Calculated properties

At the r²SCAN+rVV10 level, the ligand transfer F* + Si(CH3)4 → CH3* + SiF(CH3)3, which hands CH3 to a top Ga atom (originally bonded to 5 F) on GaF₃ (amorphous) (1.39 nm² supercell) (remark: this method missed its lab check on barriers; one site of one small amorphous model) shows a reaction barrier with respect to the adsorbed reactant of 0.87 eV, an energy of the TS referenced to the separated reactants of 0.35 eV and a reverse activation energy from the adsorbed products of 1.36 eV. According to RPBE//r²SCAN+rVV10, the etch step H(g) → H (on the site's neighbour Si), with the surface's Si-Si parted (the first reaction of H• near the Ge-Si back bond of (*Ge)(*Si)(*SiCl)GeCl) on Cl-terminated Si₀.₅Ge₀.₅(100)-(2×1) with one Cl per dimer atom (near the site: one Si that starts bonded to Si at 2.35, Si at 2.37, Si at 2.38 and Ge at 2.41 Å, 1.22 nm² cell) (remark: r2SCAN+rVV10 missed its lab check on barriers; another bond may react more easily; one random arrangement of the alloy; semilocal DFT tends to lower or remove radicals' barriers; the saddle may be that of another motion) has a reaction barrier measured from the adsorbed initial state of 0.13 eV, a ΔE‡ measured from the separated reactants of 0.19 eV, a reverse barrier of 1.03 eV and an overall energy barrier (largest rise from any state to a later one) of 0.19 eV. According to HSE06-D3(BJ)//r²SCAN+rVV10, the etch step (*O)3Si(NH2) + HF(g) → (*O)2SiF(NH2) + *OH (HF breaking the Si-O back bond, with a neighbouring group of the surface as the proton's relay) on α-SiO₂ (cristobalite) (101) functionalized with 4.9 NH₂ groups per nm² (cell area 1.63 nm²) (remark: r2SCAN+rVV10 missed its lab check on barriers; the surface is metastable, as it has a lower form) has a reaction barrier measured from the adsorbed initial state of 1.47 eV, a ΔE‡ measured from the separated reactants of 0.78 eV and a reverse barrier of 0.94 eV. At the r²SCAN+rVV10 level, the reaction N-SiH(NMe2)2* + NH2 → N-SiH(NMe2)(NMeCH2)* + NH3 (hydrogen abstraction by a radical; following N-H* + SiH(NMe2)3 → N-SiH(NMe2)2* + HNMe2; the grafted Si is bonded to one NH of the surface) on β-Si₃N₄(0001) with respective NH₂ and NH surface densities of 6.0 and 6.0 nm⁻² (cell area 1.50 nm²) (remark: not checked against measurements; a lower path may exist) shows a ΔE‡ relative to the adsorbed reactants of 0.00 eV, an E(TS) − E(separated reactants) of -0.14 eV, a reverse activation energy relative to the adsorbed products of 0.80 eV and an overall activation energy (maximum energy increase from any state to any later state, including desorption) of 0.20 eV. At the rev-vdW-DF2//r²SCAN+rVV10 level, the etch step CF3I(g) → CF3 (on 1 Ga) + I (on 1 Ga), where the CF3 is held only through its F, with no bond from its C to the surface (CF3I breaking its C-I bond) on clean (101̄0) facet of GaN (cell area 0.99 nm²) (remark: not checked against measurements) shows a reaction barrier measured from the adsorbed initial state of 1.48 eV, a ΔE‡ measured from the separated reactants of 0.53 eV and an overall energy barrier (largest rise from any state to a later one) of 1.52 eV. According to rev-vdW-DF2//r²SCAN+rVV10, the reaction H(g) + F* → HF(g) (abstraction by a radical) at a surface Si atom on F-covered Si(111) (1.15 nm² supercell) (remark: r2SCAN+rVV10 missed its lab check on barriers) has an activation energy with respect to the adsorbed reactant of 0.63 eV, an apparent barrier referenced to separated reactants of 0.58 eV, a reverse activation energy from the adsorbed products of 1.22 eV and an overall activation energy, largest rise from any state to a later one, with desorption included of 0.63 eV. According to rev-vdW-DF2//r²SCAN+rVV10, the ligand transfer F* + Zn(CH3)2 → CH3* + ZnF(CH3), which hands CH3 to a top Sc atom (originally bonded to 5 F) on fivefold site of ScF₃(100) (1.62 nm² supercell) (remark: r2SCAN+rVV10 missed its lab check on barriers; no saddle was found; the product has a lower form) has a reaction barrier with respect to the adsorbed reactant of 2.88 eV and an overall energy barrier, desorption included (largest energy rise from any state to any later state) of 2.88 eV. According to r²SCAN+rVV10, the ligand transfer F* + GeCl4 → Cl* + GeFCl3, which hands Cl to a top Al atom (originally bonded to 4 F and 2 O) on AlOF (amorphous) (1.39 nm² supercell) (remark: this method missed its lab check on barriers; one site of one small amorphous model; the starting site has a lower form) has a reaction barrier with respect to the adsorbed reactant of 0.91 eV, an energy of the TS referenced to the separated reactants of 0.37 eV, a reverse activation energy from the adsorbed products of 0.95 eV and an overall energy barrier, desorption included (largest energy rise from any state to any later state) of 0.99 eV. At the HSE06-D3(BJ)//r²SCAN+rVV10 level, the etch step Cl2(g) → Cl (on 1 In and 1 O) + Cl (on 2 In), with the surface's In-O parted (Cl2 breaking its Cl-Cl bond) on bare bixbyite In₂O₃(111) slab (cell area 1.78 nm²) (remark: not checked against measurements; a barrierless path may exist; a lower path may exist) shows a reaction barrier measured from the adsorbed initial state of 0.26 eV, a ΔE‡ measured from the separated reactants of -0.28 eV, a reverse barrier of 1.13 eV and an overall energy barrier (largest rise from any state to a later one) of 0.26 eV. At the ωB97M-V//r²SCAN+rVV10 level, the etch step *TiF + HF(g) → *TiF-F + H (on 1 O) (HF splitting its H-F bond) on fluorinated anatase TiO₂(001) (F_term = 4.7 nm⁻²) (1.28 nm² supercell) (remark: not checked against measurements; a higher saddle may lie on the way; the saddle covers only a later part of the step) shows a reaction barrier with respect to the adsorbed reactant of 0.39 eV, an energy of the TS referenced to the separated reactants of -0.15 eV and an overall barrier (largest rise from any state to a later one) of 0.39 eV. At the r²SCAN+rVV10 level, the ligand transfer F* + Hacac → acac* + HF, which hands acac to a top Ba atom (originally bonded to 7 F) on BaF2(111) (1.48 nm² cell) (remark: this method missed its lab check on barriers; a lower path may exist) shows a reaction barrier with respect to the adsorbed reactant of 0.78 eV, an energy of the TS referenced to the separated reactants of -0.07 eV, a reverse activation energy from the adsorbed products of 0.47 eV and an overall energy barrier, desorption included (largest energy rise from any state to any later state) of 1.11 eV. At the HSE06-D3(BJ)//r²SCAN+rVV10 level, the etch step *Zn + *SH + HF(g) + HF(g) → *Zn-F + HF(g) + H2S(g) (HF turning SH into H2S, with a second HF as the proton's relay) on zinc-blende ZnS(110), with one H2S for each top Zn, a third of them split into SH and H (1.22 nm² cell) (remark: not checked against measurements; a lower path may exist; the products lie above the transition state; the reference surface relaxed to a lower form; the saddle covers only part of the step) shows a reaction barrier with respect to the adsorbed reactant of 0.92 eV and an energy of the TS referenced to the separated reactants of 0.00 eV.